Simulation summary

When an O atom (bonded to 2 In and 2 Zn; 2.92 Å from the defect) at interstitial H (charge +1; as a hydroxyl; nearest metals Zn at 2.4 Å, In at 2.5 Å, Zn at 2.6 Å, In at 2.6 Å and In at 2.7 Å) in amorphous In-Zn-O with In:Zn = 1:1 is calculated with HSE06 on r²SCAN geometries (remark: such values missed their lab check; a learned potential made the glass), the quadrupole coupling C_Q of ¹⁷O is 2.69 MHz.
When an O atom (bonded to 1 In, 1 Ga and 2 Zn; 2.85 Å from the defect) at an O vacancy holding one H (charge -1; as H on metal; the missing O was bonded to 2 In, 1 Ga and 1 Zn; nearest metals Zn at 1.6 Å, Ga at 2.2 Å, In at 2.4 Å, Ga at 3.1 Å and In at 3.3 Å) in amorphous InGaZnO4 is calculated with LAK on r²SCAN geometries (remark: such values missed their lab check; a learned potential made the glass; metals trap two of the electrons, and in HSE06 such forms are almost never as stable as charge +1), the quadrupole coupling C_Q of ¹⁷O is 2.50 MHz.
When an O atom (bonded to 3 Ga; 3.67 Å from the defect) at interstitial H (charge +1; as a hydroxyl; nearest metals Ga at 2.4 Å, Ga at 2.5 Å, Ga at 2.7 Å, Ga at 3.1 Å and Ga at 3.3 Å) in amorphous Ga2O3 is calculated with r2SCAN meta-GGA (remark: such values missed their lab check; a learned potential made the glass; includes a lasting rearrangement of the glass), the quadrupole coupling C_Q of ¹⁷O is -4.43 MHz and the field-gradient asymmetry η is 0.84.
We ran r2SCAN meta-GGA on an O atom (bonded to 1 Ga and 2 Zn; 3.15 Å from the defect) at interstitial H (charge -1; as a hydroxyl; nearest metals Ga at 2.4 Å, Zn at 2.5 Å, Zn at 2.5 Å, In at 2.6 Å and Ga at 2.8 Å) in amorphous In-Ga-Zn-O (In:Ga:Zn = 1:2:1) (remark: such values missed their lab check; a learned potential made the glass; metals trap two of the electrons, and in HSE06 such forms are almost never as stable as charge +1) and found that its quadrupole coupling C_Q of ¹⁷O is 5.12 MHz and its field-gradient asymmetry η is 0.14.
When an O atom (bonded to 1 Ga and 2 Zn; 3.39 Å from the defect) at an O vacancy (charge 0; the missing O was bonded to 2 Ga and 1 Zn; nearest metals Ga at 1.4 Å, Ga at 1.6 Å, Zn at 1.7 Å, Zn at 3.3 Å and Zn at 3.4 Å) in amorphous Ga-Zn-O with Ga:Zn = 1:5 is calculated with LAK on r²SCAN geometries (remark: such values missed their lab check; a learned potential made the glass), the quadrupole coupling C_Q of ¹⁷O is 3.12 MHz.
We ran HSE06 on r²SCAN geometries on an O atom (bonded to 3 In; to 4 In without the defect; 3.59 Å from the defect) at an O vacancy (charge +2; the missing O was bonded to 1 In and 2 Ga; nearest metals Ga at 2.3 Å, In at 2.5 Å, Ga at 2.6 Å, In at 3.1 Å and In at 3.6 Å) in amorphous In-Ga-Zn oxide (In:Ga:Zn = 2:1:1) (remark: such values missed their lab check; a learned potential made the glass) and found that its quadrupole coupling C_Q of ¹⁷O is 5.29 MHz.
We ran r2SCAN meta-GGA on an O atom (bonded to 2 In and 1 Ga at 2.00 to 2.09 Å) in amorphous In-Ga-Zn-O (In:Ga:Zn = 5:1:3) (non-defective cell, melt-quench realization 4) (remark: such values missed their lab check; a learned potential made the glass) and found that its quadrupole coupling C_Q of ¹⁷O is 3.16 MHz and its field-gradient asymmetry η is 0.70.
When an O atom (bonded to 2 Ga and 1 Zn; 3.20 Å from the defect) at interstitial H (charge +1; as a hydroxyl; nearest metals Ga at 2.3 Å, Ga at 2.4 Å, Zn at 2.4 Å, Ga at 2.7 Å and Ga at 2.8 Å) in amorphous Ga-Zn oxide (Ga:Zn = 5:1) is calculated with HSE06 on r²SCAN geometries (remark: such values missed their lab check; a learned potential made the glass), the quadrupole coupling C_Q of ¹⁷O is 5.77 MHz.
When an O atom (neighbours In at 2.13 Å (which has 6 O), In at 2.16 Å (5 O), In at 2.16 Å (6 O), In at 2.23 Å (5 O); 2.61 Å from the defect) at interstitial H (charge -1; as H on metal; nearest metals In at 1.8 Å, In at 2.1 Å, In at 2.8 Å, In at 2.8 Å and In at 2.8 Å) in amorphous In-Ga-Zn-O (In:Ga:Zn = 10:1:1) is calculated with LAK on r²SCAN geometries (remark: such values missed their lab check; a learned potential made the glass; usually not the lowest form at this charge), the quadrupole coupling C_Q of ¹⁷O is -1.33 MHz and the field-gradient asymmetry η is 0.46.
We ran r2SCAN meta-GGA on an O atom (bonded to 2 In and 2 Zn; 2.90 Å from the defect) at interstitial H (charge -1; as H on metal; nearest metals Zn at 1.6 Å, Zn at 1.7 Å, Zn at 2.9 Å, Ga at 3.2 Å and In at 3.5 Å) in amorphous In-Ga-Zn oxide (In:Ga:Zn = 1:1:4) (remark: such values missed their lab check; a learned potential made the glass; usually not the lowest form at this charge; includes a lasting rearrangement of the glass) and found that its quadrupole coupling C_Q of ¹⁷O is -2.98 MHz and its field-gradient asymmetry η is 0.26.
When an O atom (bonded to 1 In and 3 Zn; 3.28 Å from the defect) (the lower in coupling of 2 such) at an O vacancy holding one H (charge -1; as H on metal; the missing O was bonded to 4 Zn; nearest metals Zn at 1.3 Å, Zn at 1.7 Å, Zn at 1.7 Å, Zn at 2.8 Å and In at 3.3 Å) in amorphous In-Zn oxide (In:Zn = 1:3) is calculated with HSE06 on r²SCAN geometries (remark: such values missed their lab check; a learned potential made the glass; it may ionize in a larger cell; metals trap two of the electrons, and in HSE06 such forms are almost never as stable as charge +1; includes a lasting rearrangement of the glass), the quadrupole coupling C_Q of ¹⁷O is -3.12 MHz.
When an O atom (bonded to 4 In at 2.15 to 2.17 Å) in amorphous In2O3 (non-defective cell, melt-quench realization 4) is calculated with LAK on r²SCAN geometries (remark: such values missed their lab check; a learned potential made the glass), the quadrupole coupling C_Q of ¹⁷O is -1.82 MHz.
We ran LAK on r²SCAN geometries on an O atom (bonded to 2 In and 1 Ga; 3.39 Å from the defect) at interstitial H (charge +1; as a hydroxyl; nearest metals In at 2.5 Å, In at 2.7 Å, In at 2.7 Å, In at 2.9 Å and In at 3.0 Å) in amorphous In-Ga-O with In:Ga = 3:1 (remark: such values missed their lab check; a learned potential made the glass; includes a lasting rearrangement of the glass) and found that its quadrupole coupling C_Q of ¹⁷O is 5.08 MHz.
We ran HSE06 on r²SCAN geometries on an O atom (neighbours Zn at 1.95 Å (which has 5 O), In at 2.05 Å (5 O), In at 2.05 Å (5 O); 2.61 Å from the defect) at an O vacancy holding one H (charge +1; as H on metal; the missing O was bonded to 3 In; nearest metals In at 2.0 Å, In at 2.3 Å, In at 2.5 Å, Zn at 3.6 Å and In at 3.7 Å) in amorphous In-Ga-Zn-O (In:Ga:Zn = 3:1:2) (remark: such values missed their lab check; a learned potential made the glass) and found that its quadrupole coupling C_Q of ¹⁷O is 4.51 MHz and its field-gradient asymmetry η is 0.11.
When an O atom (bonded to 2 In and 1 Ga; 2.71 Å from the defect) at an O vacancy holding one H (charge +1; as H on metal; the missing O was bonded to 1 In and 2 Ga; nearest metals Ga at 1.8 Å, Ga at 2.2 Å, In at 2.5 Å, Ga at 2.8 Å and In at 3.6 Å) in amorphous In-Ga-O with In:Ga = 1:1 is calculated with r2SCAN meta-GGA (remark: such values missed their lab check; a learned potential made the glass), the quadrupole coupling C_Q of ¹⁷O is 5.28 MHz and the field-gradient asymmetry η is 0.53.
We ran r2SCAN meta-GGA on an O atom (bonded to 3 In and 1 Ga; 2.74 Å from the defect) at interstitial H (charge -1; as H on metal; nearest metals In at 1.8 Å, In at 2.0 Å, In at 3.0 Å, Ga at 3.0 Å and Zn at 3.2 Å) in amorphous In-Ga-Zn oxide (In:Ga:Zn = 2:1:2) (remark: such values missed their lab check; a learned potential made the glass; usually not the lowest form at this charge) and found that its quadrupole coupling C_Q of ¹⁷O is -2.57 MHz and its field-gradient asymmetry η is 0.84.
When an O atom (bonded to 1 In, 1 Ga and 2 Zn at 1.89 to 2.29 Å) in amorphous In-Ga-Zn oxide (In:Ga:Zn = 1:1:2) (defect-free, quenched sample 1) is calculated with r²SCAN with semicore states (remark: such values missed their lab check; a learned potential made the glass), the quadrupole coupling C_Q of ¹⁷O is 4.40 MHz.
We ran HSE06 on r²SCAN geometries on an O atom (bonded to 3 In at 2.04 to 2.10 Å) in amorphous In-Zn-O with In:Zn = 5:1 (non-defective cell, melt-quench realization 2) (remark: such values missed their lab check; a learned potential made the glass; the sign means little, as η is near 1) and found that its quadrupole coupling C_Q of ¹⁷O is 5.06 MHz.
We ran r2SCAN meta-GGA on an O atom (bonded to 1 In and 3 Zn; 2.93 Å from the defect) at an O vacancy (charge +2; the missing O was bonded to 4 Zn; nearest metals Zn at 1.7 Å, Zn at 2.1 Å, Zn at 2.9 Å, Zn at 2.9 Å and Zn at 3.0 Å) in amorphous In-Zn-O with In:Zn = 1:5 (remark: such values missed their lab check; a learned potential made the glass) and found that its quadrupole coupling C_Q of ¹⁷O is 1.64 MHz and its field-gradient asymmetry η is 0.50.
When an O atom (bonded to 1 In, 1 Ga and 1 Zn at 1.83 to 2.15 Å) in amorphous In-Ga-Zn-O (In:Ga:Zn = 1:3:2) (non-defective cell, melt-quench realization 5) is calculated with LAK on r²SCAN geometries (remark: such values missed their lab check; a learned potential made the glass), the quadrupole coupling C_Q of ¹⁷O is 4.90 MHz.
When an O atom (bonded to 1 Ga and 3 Zn; 3.34 Å from the defect) at an O vacancy (charge 0; the missing O was bonded to 3 Ga; nearest metals Ga at 1.5 Å, Ga at 1.7 Å, Ga at 2.3 Å, Ga at 3.1 Å and Zn at 3.1 Å) in amorphous In-Ga-Zn oxide (In:Ga:Zn = 1:4:1) is calculated with HSE06 on r²SCAN geometries (remark: such values missed their lab check; a learned potential made the glass; the sign means little, as η is near 1), the quadrupole coupling C_Q of ¹⁷O is -3.09 MHz.
We ran LAK on r²SCAN geometries on an O atom (bonded to 3 Ga at 1.81 to 2.04 Å) in amorphous In-Ga oxide (In:Ga = 1:5) (defect-free, quenched sample 2) (remark: such values missed their lab check; a learned potential made the glass) and found that its quadrupole coupling C_Q of ¹⁷O is 4.47 MHz.